DFT results

1. La2Rh3AlSi4 [P-4m2]: r2SCAN meta-GGA product of resistivity and electron mean free path along the least favourable axis 33.9 ×10⁻¹⁶ Ω m²
2. ZrTa₃Ru₄ [Pmmm, no. 47]: r2SCAN meta-GGA product of resistivity and electron mean free path along the least favourable axis 14.9 ×10⁻¹⁶ Ω m², transport spin polarization 7 %